First-principles data

Within PET-MAD-S 1.6 (machine-learned potential), Pt2Ni2CuRu3 (Fmmm) (-1% biaxial strain in the (001) plane) (remark: without LO-TO splitting) is found to have a highest phonon wavenumber at q = 0 (without LO–TO splitting) of 271 cm-1.
Within DFT-r2SCAN, WPtCu (P4/nmm) (+2% biaxial strain in the (110) plane) is found to have a volume of 14.4 Å3/atom.